DFT results

compound & symmetry & system & method & remark & longitudinal speed of sound in a polycrystal [km/s] & transverse speed of sound in a polycrystal [km/s] & elastic Debye temperature [K] & experimental value \\
\hline
WRh$_{3}$ & Pm$\bar{3}$m, No. 221 & - & GGA-PBEsol & - & 6.137 & 3.460 & 476.6 & - \\
Sr$_{2}$ZrTaO$_{6}$ & Fm$\bar{3}$m, No. 225 & - & SevenNet-l3i5 (machine-learned potential) & - & 6.071 & 3.032 & 419.0 & - \\
L12 AgCu3 & Pm-3m & - & LDA & - & 4.972 & 2.356 & 342.6 & - \\
Sc2Ni2Se7 & Fd-3m & - & PET-OMAD-S (machine-learned potential) & - & 4.654 & 2.123 & 263.1 & - \\
Fe$_{6}$Ga$_{2}$N & Fm$\bar{3}$m, No. 225 & - & MACE-MPA-0 (machine-learned potential) & doubtful: the cell is unstable against strain in DFT & 5.627 & 2.592 & 388.2 & - \\
VRuCoAl & P4mm & on the lattice of VRuCoGa & GGA-PBEsol & - & 6.766 & 3.683 & 528.2 & - \\
Mg5Co6Al & Immm & - & r²SCAN & - & 5.444 & 3.086 & 420.8 & - \\
LaCu5 & F-43m & - & SevenNet-0 (machine-learned potential) & - & 3.647 & 1.072 & 145.7 & LaCu5 (Haucke compound, P6/mmm): Debye temperature = 258.9 K (polycrystal, calorimetric, low-temperature calorimetry) \\
ZrCo$_{3}$ & Pm$\bar{3}$m, No. 221 & - & SevenNet-l3i5 (machine-learned potential) & - & 5.302 & 2.248 & 320.0 & - \\
Mn6FeGaN2 & Fm-3m & - & MACE-MPA-0 (machine-learned potential) & - & 5.516 & 3.195 & 479.9 & - \\
NaVN$_{2}$ & Fd$\bar{3}$m, No. 227 & - & PET-MAD-S 1.6 (machine-learned potential) & - & 7.249 & 2.465 & 324.2 & - \\
Pt$_{2}$Ni & Cmcm, No. 63 & at the lattice parameters of Ir$_{2}$Ni & r²SCAN & - & 5.047 & 2.434 & 345.6 & - \\
CoRuAs & F$\bar{4}$3m, No. 216 & - & PET-OMat-S (machine-learned potential) & - & 5.218 & 2.049 & 283.4 & - \\
Mg$_{6}$Si$_{2}$NF & Fm$\bar{3}$m, No. 225 & - & PET-MAD-S 1.6 (machine-learned potential) & - & 7.600 & 4.478 & 595.5 & - \\
MnFePd$_{2}$ & I4/mmm, No. 139 & - & GGA-PBEsol & not the ground state; doubtful: it relaxed to a cell whose proportions differ from the given one's by over 8% & 5.122 & 2.617 & 364.8 & - \\
Fe7Ni & Pmmm & - & r²SCAN & - & 5.809 & 2.897 & 427.1 & - \\